Computed values

## HfZr₂Co (Pnma)
r2SCAN results
Hf 5d electron count per atom (filled states): 3.0
normalized first moment of the occupied Hf 5d projected density of states about E_F: -1.77 eV
Zr 4d electron count per atom (filled states): 3.1
normalized first moment of the occupied Zr 4d projected density of states about E_F: -1.78 eV
Co 3d electron count per atom (filled states): 7.9
normalized first moment of the occupied Co 3d projected density of states about E_F: -2.16 eV